First-principles data

| formula | system | theory | remark | result |
|---|---|---|---|---|
| NH2 adsorbate on a clean InAs(110) substrate | coverage 0.64 per nm², intact | r²SCAN+rVV10 | - | shortest adsorbate–surface N–In distance 2.28 Å; largest-magnitude change in N-H bond length on adsorption (signed) -0.007 Å |
| Sn(NMe2)4 adsorbed on bare bixbyite In2O3(111) | coverage 0.56 per nm², intact | r²SCAN+rVV10 | a bond of the surface opens | shortest adsorbate–surface N–In distance 2.32 Å; shortest adsorbate–surface Sn–O distance 2.19 Å; largest-magnitude change in Sn-N bond length on adsorption (signed) 0.146 Å; largest-magnitude change in C-N bond length on adsorption (signed) 0.033 Å; largest-magnitude change in C-H bond length on adsorption (signed) -0.013 Å |